DFT results

amorphous In-Zn-O with In:Zn = 1:1, In atom (with a share of the trapped electrons; neighbours O at 2.22, 2.27, 2.29 and 2.58 Å; H at 2.02 Å; nearest metal Zn at 2.79 Å; 1.53 Å from the defect) at an O vacancy with one H 2.3 Å away (charge -1; as H on metal; the missing O was bonded to 1 In and 3 Zn; the metals nearest to the vacant site are In at 1.5 Å, Zn at 1.7 Å, Zn at 1.9 Å, Zn at 2.4 Å and Zn at 3.4 Å); DFT (r2SCAN) (remark: such values missed their lab check, which had only other elements; a learned potential made the glass; it may ionize in a larger cell; metals trap two of the electrons, and in HSE06 such forms are almost never as stable as charge +1); quadrupole coupling constant C_Q of ¹¹⁵In: 201 MHz; EFG asymmetry parameter η: 0.53
amorphous InGaZnO_x (In/Ga/Zn molar ratio 1/2/1), In atom (bonded to 6 O; 3.86 Å from the defect) at an O vacancy (charge 0; the missing O was bonded to 1 In and 2 Zn; nearest metals Zn at 1.6 Å, In at 1.6 Å, Zn at 1.9 Å, Ga at 3.4 Å and Ga at 3.6 Å); DFT (r2SCAN) (remark: such values missed their lab check, which had only other elements; a learned potential made the glass); quadrupole coupling constant C_Q of ¹¹⁵In: -71 MHz; EFG asymmetry parameter η: 0.32
amorphous In-Ga-O with In:Ga = 1:2, In atom (bonded to 6 O at 2.11 to 2.35 Å), defect-free, quenched sample 7; DFT (r2SCAN) (remark: such values missed their lab check, which had only other elements; a learned potential made the glass); quadrupole coupling constant C_Q of ¹¹⁵In: 165 MHz; EFG asymmetry parameter η: 0.66
glassy In2O3, In atom (bonded to 4 O; 3.09 Å from the defect) at interstitial H (charge +1; as a hydroxyl; nearest metals In at 2.6 Å, In at 2.7 Å, In at 3.1 Å, In at 3.3 Å and In at 3.4 Å); LAK on r²SCAN geometries (remark: such values missed their lab check, which had only other elements; a learned potential made the glass; includes a lasting rearrangement of the glass); quadrupole coupling constant C_Q of ¹¹⁵In: 250 MHz